First-principles data

rev-vdW-DF2//r2SCAN+rVV10 gives the etch step *PH + HI(g) → I (on 1 P) + *PH-H (HI splitting its H-I bond) on InP(100)-(2×2), ending in P dimers with one H each (1.39 nm² slab cell) (remark: not checked against measurements; other bonds change too) a ΔE_rxn for the same dissociation from isolated reactants to the lowest-energy product located (not necessarily the bonding shown in the equation) of -1.26 eV.
ωB97M-V//r2SCAN+rVV10 predicts that the etch step HF(g) → F (on 1 Ga) + H (on 1 O) (HF splitting its H-F bond, starting over Ga and O) on amorphous InGaZnO4 with 6.9 OH per nm² (1.16 nm² cell) (remark: not checked against measurements; one patch of a glass that a learned potential made; other bonds change too; the surface is metastable, as it has a lower form) has a ΔE_rxn for the same dissociation from isolated reactants to the lowest-energy product located (not necessarily the bonding shown in the equation) of -1.66 eV.